Calculations on K2OsO2Cl4 [No. 139] with r2SCAN shifted to the HSE06 gap yield a refractive index at 589 nm (across c) of 1.83 and a refractive index at 589 nm (along c) of 2.11. When it is measured, the refractive index is 1.757 (tetragonal, single crystal, at 589.3 nm, in the basal plane) and the refractive index is 1.665 (tetragonal, single crystal, at 589.3 nm, along c).
With r2SCAN shifted to the HSE06 gap with spin–orbit coupling, we obtain for Rb2K2PuO6 [No. 12] a refractive index at 589 nm (at 22° from a) of 1.88, a refractive index at 589 nm (at 43° from c) of 1.89 and a refractive index at 589 nm (along b) of 1.94.
With r2SCAN+rVV10 shifted to the HSE06 gap, we obtain for C2H2F3NO [No. 19] a refractive index at 589 nm (along a) of 1.57, a refractive index at 589 nm (along b) of 1.47 and a refractive index at 589 nm (along c) of 1.42.
Calculations on Cs2LiAlSb2 [No. 72] with r2SCAN+rVV10 shifted to the HSE06 gap yield a refractive index at 589 nm (along a) of 3.43, a refractive index at 589 nm (along b) of 3.06 and a refractive index at 589 nm (along c) of 3.58.
Calculations on BiGaSnO5 [No. 15] with r2SCAN shifted to the HSE06 gap yield a refractive index at 589 nm (at 29° from a) of 2.16, a refractive index at 589 nm (at 52° from c) of 2.22 and a refractive index at 589 nm (along b) of 2.23.
With r2SCAN+U shifted to the HSE06 gap, we obtain for MnAmTeO6 [C2/c] a refractive index at 589 nm (at 23° from a) of 2.22, a refractive index at 589 nm (at 24° from c) of 2.37 and a refractive index at 589 nm (along b) of 2.42.
Calculations on Li3MnTi2Se6 [No. 2] with r2SCAN shifted to the HSE06 gap yield a refractive index at 589 nm (at 18° from a) of 3.12, a refractive index at 589 nm (at 50° from b) of 3.04 and a refractive index at 589 nm (at 9° from c) of 3.21.
Calculations on Rb3V(PO4)2 [No. 164] with r2SCAN+U shifted to the HSE06 gap yield a refractive index at 589 nm (across c) of 1.71 and a refractive index at 589 nm (along c) of 1.68.
With r2SCAN+rVV10 shifted to the HSE06 gap, we obtain for potassium trithiostannate [No. 2] a refractive index at 589 nm (at 15° from a) of 2.01, a refractive index at 589 nm (at 31° from c) of 2.12 and a refractive index at 589 nm (nearly perpendicular to the ac plane) of 2.15.
With r2SCAN+U shifted to the HSE06 gap, we obtain for SrLaMnTiO6 [No. 1] a refractive index at 589 nm (at 42° from a) of 2.29, a refractive index at 589 nm (at 29° from c) of 2.30 and a refractive index at 589 nm (at 45° from b) of 2.33.
Calculations on Cs2SrPbBr6 [P4/mmm] with r2SCAN+rVV10 shifted to the HSE06 gap yield a refractive index at 589 nm (across c) of 1.99 and a refractive index at 589 nm (along c) of 1.87.
With r2SCAN+rVV10 shifted to the HSE06 gap, we obtain for Fr2CaI2Cl2 [No. 139] a refractive index at 589 nm (across c) of 1.81 and a refractive index at 589 nm (along c) of 1.83.